Computed values

Within revPBE, δ-NbN (remark: doubtful: it includes the strain energy of another functional's geometry) is found to have an energy of formation of -0.84 eV per atom. Experiment gives NbN (hexagonal) a formation enthalpy of -56.8 kcal/mol.
Within MACE-MPA-0 (machine-learned potential), YSc2In2N5 (R-3m) is found to have a shear modulus (Hill average) of 93.79 GPa, a Young's modulus (Hill average) of 235.0 GPa, an elastic constant C11 of 335.6 GPa, an elastic constant C12 of 107.9 GPa, an elastic constant C13 of 81.28 GPa and an elastic constant C33 of 239.5 GPa.
SnMgO2 (Imma, No. 74) (+2% isotropic strain within the (001) plane) was studied in rev-vdW-DF2, where its lattice constant a equals 5.631 Å, its lattice constant b equals 5.686 Å, its lattice constant c equals 8.579 Å, its density equals 4.232 g/cm³, its mean distance to the nearest neighbour equals 2.081 Å and its shortest distance from O to its first shell of neighbours equals 2.024 Å.
Within DFT-PBEsol, Zr3Ta5C8 (R-3m, No. 166) (-0.8% strain applied along the [0001] axis) is found to have a lattice constant a of 3.200 Å, a lattice constant c of 62.31 Å, a density of 11.49 g/cm³, a mean distance to the nearest neighbour of 2.242 Å, a shortest distance from Ta to its first shell of neighbours of 2.227 Å and a longest distance from Ta to its first shell of neighbours of 2.233 Å.